Computed values

Task: estimate the rev-vdW-DF2 result for ReMoS4 [P-6m2, #187].
Answer: lattice parameter a 3.172 Å, c 12.16 Å, theoretical density 6.434 g/cc and nearest-neighbor distance averaged over all atoms 2.408 Å

Task: estimate the SevenNet-l3i5 (machine-learned potential) result for AuNaC2N2 [R-3, #148] (biaxially strained by -1% in the (0001) plane).
Answer: cell volume per atom 18.0 Å3/atom